Calculated properties

Formula, Case, Method, Remark, Result
Ga_Si near the Si3N4/Al0.25Ga0.75N polar-face interfaces, "d = 4.0 Å into a-Si3N4 from the metal-polar (0001) Al0.25Ga0.75N interface (#1), 4 N nearest neighbours", r2SCAN meta-GGA, one site in one model; one charge is only metastable; the glass itself may hold the carrier; its rebonding leaves an atom further out short of a bond; involves a charge at which the stack's own anions bond to each other; the same calculation in HSE06 missed its lab check, +1/-1 CTL relative to the Al0.25Ga0.75N VBM 0.38 eV
N_O near the Al2O3/Al0.25Ga0.75N(0001) interface, "depth 1.7 Å in a-Al2O3 from interface 2 with the N face (000-1) of Al0.25Ga0.75N, site with 3 Al neighbours", TASK, one site in one model; one charge is only metastable; the glass itself may hold the carrier; the same calculation in HSE06 missed its lab check, +1/0 CTL relative to the Al0.25Ga0.75N VBM -0.40 eV